AlCd3ScO6 [R3m, #160], on the lattice of ScZn3AlO6 | DD-r2SCANH | computed smallest direct gap: 3.410 eV
inverse spinel magnesium orthostannate [Imma, #74] | PBE0 | computed smallest direct gap: 5.202 eV
MgNa2GeTe4 [I-4, #82] | r2SCAN meta-GGA (remark: doubtful: it relaxed to a cell whose proportions differ from the given one's by over 8%) | computed smallest direct gap: 1.675 eV
MgNaSb [F-43m, #216] | M08-HX | computed smallest direct gap: 3.913 eV
CsRbAlInO4 [P2/m] | mTASK | computed smallest direct gap: 4.540 eV
bismuth oxyselenide (Bi2O2Se) [I4/mmm, #139], +3% shear strain between [001] and [110] | PBE0 | computed smallest direct gap: 2.850 eV | energy relative to the unstrained cell: 0.626 meV/atom | shear stress: 0.387 GPa
MgZn3SSe3 [Cm] | r2SCAN50+SOC | computed smallest direct gap: 5.228 eV
In2HgSeTe3 [P1, #1] | vdW-DF-cx | computed smallest direct gap: 0.467 eV
GeH4 [I-43m] | HSE06+D3 (remark: doubtful: two programs disagree under rev-vdW-DF2) | computed smallest direct gap: 7.598 eV
Ca4AsP11 [P1] | QSGW | computed smallest direct gap: 2.247 eV
PtAgNaCl6 [P312, #149] | M06-SX | computed smallest direct gap: 2.979 eV
ZnNa2SiSe2S2 [C2, #5] | HSE06 hybrid DFT (remark: doubtful: it relaxed to a cell whose proportions differ from the given one's by over 8%) | computed smallest direct gap: 3.834 eV | hole mass (harmonic mean over directions): 0.658 m_e | shear modulus (Hill average): 12.18 GPa | Young's modulus (Hill average): 32.48 GPa | Poisson's ratio (Hill average): 0.333 | longitudinal speed of sound in a polycrystal: 3.950 km/s
rhombohedral aluminium carbide, +2% biaxial strain in the (10-10) plane | TASK | computed smallest direct gap: 2.671 eV
KO [P-6m2] | DFT-LDA | computed smallest direct gap: 2.015 eV
Ga2InBAs4 [Pmm2, #25] | r2SCAN+SOC | computed smallest direct gap: 0.298 eV
Mg4SSe3 [R3m, #160] | evGW@r2SCAN | computed smallest direct gap: 4.873 eV